Computed values

We ran r2SCAN+rVV10 on a TiS3(001)/CaO2(001) junction and found that its work of separation is 0.393 J/m², its shortest distance across is 3.19 Å and its interface dipole is 0.111 eV. When a TiAl3(001)/LaH2(110) junction, lattice match 4 is calculated with r2SCAN+rVV10, the work of separation is 1.90 J/m², the shortest distance across is 1.97 Å and the contact potential is 2.54 eV. When P63/mmc Co(10-10) on Pnnm CrB4(101) is calculated with r2SCAN+rVV10, the work of separation is 4.06 J/m², the shortest distance across is 1.98 Å and the contact potential is -0.433 eV. We ran r2SCAN+rVV10 on a Li(110)/BaSiN2(010) junction (remark: this method failed a lab check: work of separation) and found that its work of separation is 0.567 J/m². We ran r2SCAN+rVV10 on a LiBr(100)/rhombohedral MoS2(0001) junction and found that its work of separation is 0.248 J/m², its shortest distance across is 3.61 Å and its interface dipole is -0.114 eV. We ran r2SCAN+rVV10 on the interface between TiN(001) and TiC(001) and found that its work of separation is 1.41 J/m², its work of adhesion (at most twice the metal's surface energy) is 1.41 J/m², its contact angle is 102 degrees and its spacing is 2.37 Å. When a Cu3Sn(001)/SrBi2Ta2O9(110) junction is calculated with r2SCAN+rVV10 (remark: this method failed a lab check: work of separation), the work of separation is 0.783 J/m². We ran r2SCAN+rVV10 on F-43m AlP(110) on P-43m Cu3NbS4(110) and found that its work of separation is 0.834 J/m², its shortest distance across is 2.22 Å and its interface dipole is -1.09 eV. We ran r2SCAN+rVV10 on a Sr2Nb2O7(010)/tetragonal BaTiO3(110) junction and found that its work of separation is 1.07 J/m², its shortest distance across is 2.40 Å and its interface dipole is -0.228 eV. We ran r2SCAN+rVV10 on a BeAl2O4(010)/Ge(100) junction and found that its work of separation is 0.773 J/m², its shortest distance across is 1.90 Å and its interface dipole is -0.428 eV. When a Cu3Ge(001)/WN(10-10) junction, lattice match 2 is calculated with r2SCAN+rVV10, the work of separation is 1.11 J/m², the shortest distance across is 1.99 Å and the contact potential is -0.401 eV. We ran r2SCAN+rVV10 on a Ba2ZrO4(001)/cubic CdSe(110) junction and found that its work of separation is 0.598 J/m², its shortest distance across is 2.18 Å and its interface dipole is -2.15 eV. When a Cr3C2(001)/Ca2Al2O5(010) junction is calculated with r2SCAN+rVV10 (remark: this method failed a lab check: work of separation), the work of separation is 2.11 J/m². When a BeSe(110)/Bi2Se3(0001) junction is calculated with r2SCAN+rVV10, the work of separation is 0.234 J/m², the shortest distance across is 3.57 Å and the interface dipole is -0.0109 eV. We ran r2SCAN+rVV10 on a V(110)/AlInAs2(100) [zincblende (110)] junction (remark: this method failed a lab check: work of separation) and found that its work of separation is 2.96 J/m². We ran r2SCAN+rVV10 on a Zn2SnO4(010) [spinel (110)]/As2Se3(010) junction and found that its work of separation is 0.672 J/m², its shortest distance across is 1.83 Å and its interface dipole is -0.206 eV. When F-43m BeS(100) on P-421m BaTe3(001) is calculated with r2SCAN+rVV10, the work of separation is 0.762 J/m², the shortest distance across is 2.43 Å and the interface dipole is 1.35 eV. When a NiAl(110)/RbLuO2(10-14) junction, lattice match 3 is calculated with r2SCAN+rVV10 (remark: this method failed a lab check: work of separation), the work of separation is 0.816 J/m². When a Si3Ge(110) [diamond structure (100)]/Si(110) junction, lattice match 3 is calculated with r2SCAN+rVV10, the work of separation is 2.28 J/m², the shortest distance across is 2.39 Å and the interface dipole is -0.505 eV. When a Li3As(0001)/Sb2Te3(0001) junction is calculated with r2SCAN+rVV10, the work of separation is 0.470 J/m², the shortest distance across is 3.13 Å and the interface dipole is -1.23 eV. We ran r2SCAN+rVV10 on a cubic NbN(100)/Cs2ZrCl6(100) junction (remark: this method failed a lab check: work of separation) and found that its work of separation is 0.312 J/m². We ran r2SCAN+rVV10 on Pnma YCrO3(110) on R-3 MgPdF6(01-12) and found that its work of separation is 2.14 J/m², its shortest distance across is 1.94 Å and its interface dipole is -2.36 eV. When a CaO(100)/K2Se3(010) junction is calculated with r2SCAN+rVV10, the work of separation is 0.437 J/m², the shortest distance across is 2.79 Å and the interface dipole is 0.381 eV. When a TiGe2(111)/TiAlN2(001) [rock salt (100)] junction is calculated with r2SCAN+rVV10, the work of separation is 1.70 J/m², the shortest distance across is 2.56 Å and the contact potential is 2.79 eV.